Computed values

crystal; symmetry; case; method; remark; result
hydroxylated wurtzite ZnO(0001) surface with 5.6 OH per nm² in bridge sites; -; "surface O atom (bonded to H and Zn, and to Zn of the adsorbate; 0.7 Å above the adsorbate-free surface's top heavy atom) beside the adsorbed product of the step O-ZnEt* + OH → O-Zn(OH)* + Et (earlier: ZnEt2 binds at O-H and loses Et as C2H6), adsorbate coverage of 0.92 per nm²"; r2SCAN on r2SCAN+rVV10 geometries; "the slab has an unscreened polarization field; the product may have lower forms"; "Bader charge of O (ground state) -1.27 e; Bader charge of O (with the core hole, counting its charge) -0.79 e"
uncovered (-111) face of HfO2 in the monoclinic phase; -; recoil ejection of Hf from the surface, Hf bound to the surface by 6 Hf-O bonds and 0.91 Å lower than the top atom of the slab, kicked 50° off the outward normal along a random unobstructed azimuth, 1.31 nm² lateral cell, 0 K; HSE06 on r2SCAN geometries; not checked against measurements; frozen-atom removal energy (to take neutral Hf far away with every atom frozen) 24.69 eV
α-cristobalite SiO2 (101) with silanol number αOH = 4.9 nm⁻² (single silanols); -; "O atom (in C4H10GaO3; bonded to C and O) of the adsorbed product of the step O-GaEt2* + O3 → O-GaEt(CH2CH2-OOOH)* (earlier: GaEt3 binds at O-H and loses Et as C2H6), adsorbate coverage of 0.61 per nm²"; r2SCAN+rVV10; the product may have lower forms; "bond length O-C 1.44 Å; bond length O-O 1.44 Å; height above the adsorbate-free surface's top heavy atom 2.8 Å"
RhAl; Pm-3m; in tension along [110], other stresses relaxed; r2SCAN meta-GGA; -; "transverse strain (perpendicular to the load and to [001], at 1% tensile strain) -0.2 %; transverse strain (perpendicular to the load and to [001], at 2.5% tensile strain) -0.6 %; transverse strain (perpendicular to the load and to [001], at 5% tensile strain) -1.2 %; transverse strain (perpendicular to the load and to [001], at 7.5% tensile strain) -1.6 %"
intermediate of the gas-phase reaction CoCp(CO)2 + Si(OH)(OSiH3)3 → Co(OH)(CO)2 + Si(OSiH3)3(cyclo[CHCHCHCHCH]); -; "singlet, with both the old and the new bonds, off the path; second reactant: a molecular model of a lone silanol; surface modeled: silica"; ωB97X-D3(BJ); -; "entropy at 298 K and 1 bar relative to the separated reactants -256.6 J/(mol K); total Hirshfeld charge on the first reactant's atoms 0.39 e"
H⁺ release from [Ce(C2H7O7P2)(H2O)7]³⁺ to form [Ce(C2H6O7P2)(H2O)7]²⁺ in aqueous solution; -; ligand, in any protonation state: 1-hydroxyethane-1,1-diphosphonate; ωB97M-V/SMD//B3LYP-D4 with no outer waters and a literature proton hydration energy; "this method missed its lab check; the method's mean absolute error on like measurements is 4.1 log units"; "pKa at 25 °C -8.9; standard Gibbs energy of reaction at 25 °C -50.8 kJ/mol"
diamond cubic elemental silicon; Fd-3m, cubic; In–O complex (In_Si–O_i), μ_tot(q = +1) = 0 μB, μ_tot(q = 0) = 1 μB; DD-r2SCAN; "other motions may carry the capture; such barriers missed their lab check, and real ones can be far lower"; Marcus capture barrier (electron capture at charge +1) 0.77 eV
Se-substituted tetragonal HfO2 (P42/nmc) with Se on 1.56% of the anion sites; -; fully relaxed Hf32O63Se supercell; r2SCAN+rVV10; the tetragonal cell is distorted, and is tetragonal only on average; "mean Bader charge of Hf 2.72 e; mean Bader charge of O -1.36 e; mean Bader charge of Se -1.07 e"
theta-aluminium oxide; C2/m, monoclinic; F–vacancy complex (FO–VO), defect charge 0, S = 1/2, O positions (3 × Al, d_avg = 1.83 Å) and (3 × Al, d_avg = 1.79 Å), ~C1 point symmetry; PBEsol on HSE06 geometries; -; "net spin on all the Al atoms 0.67 electrons; net spin on all the F atoms 0.04 electrons; net spin on all the O atoms 0.29 electrons"
(0001)-oriented β-Si3N4 with 6.0 NH2 and 6.0 NH surface species per nm²; -; band of the antisymmetric Si-N stretch of N bonded to Hf and two Si (one mode per cell) at the reacting site after the step N-HfCl2(NH2)* + NH3 → N-HfCl(NH2)2* + HCl (earlier: HfCl4 binds at N-H and loses Cl as HCl, then NH3 replaces the grafted group's Cl with NH2, releasing HCl), simulation cell of 1.5 nm²; rev-vdW-DF2; "not checked against measurements; the product may have lower forms"; infrared intensity (per cell, field normal to the surface) 62 km/mol
zincblende carborundum; -; B–C complex (BSi–CSi), most stable configuration of each charge state; r2SCAN meta-GGA; not checked against measurements; "lowest principal value of the elastic dipole (positive if it expands the crystal) (charge 0) -23.3 eV; middle principal value of the elastic dipole (positive if it expands the crystal) (charge 0) -22.3 eV; highest principal value of the elastic dipole (positive if it expands the crystal) (charge 0) -11.1 eV"
dinickel silicide; Pnma, orthorhombic; vacancy-mediated Ca diffusion, at a Ni lattice site with a paired Ni vacancy, cell axes ordered b < a < c; r2SCAN meta-GGA; "this method missed its lab check; an upper bound"; activation energy of diffusion at a fixed vacancy concentration 1.22 eV